Simulation summary

formula; symmetry; method; result
Ca2Ni4GeSi3; P-4m2; r2SCAN; "reflectance at 450 nm 44 %; reflectance at 550 nm 56 %; reflectance at 633 nm 64 %; reflectance at 650 nm 66 %"
InCrSnF6; P3m1; HSE06; computed energy band gap 3.5 eV